formula & symmetry & case & functional & remark & formation energy E_f [eV] \\
\hline
ordered In0.6Al0.4N & R-3m & neutral V_In defect (site 2 of 2), 40-atom cell, from the pure elements & hybrid DFT (HSE06) & doubtful: it includes the strain energy of another functional's geometry & 5.38 \\